Simulation summary

compound; system; functional; remark; ground-state Bader charge of Hf [e]
hydroxylated monoclinic HfO2(-111) surface (2.3 terminal OH/nm², 2.3 bridging OH/nm²); "surface Hf atom (bonded to 6 O, and to Cl of the adsorbate; 1.5 Å below the adsorbate-free surface's top heavy atom) beside intact adsorbed SiCl2, coverage 0.76 per nm²"; r2SCAN on r2SCAN+rVV10 geometries; at best metastable, as a reacted form is lower; 2.66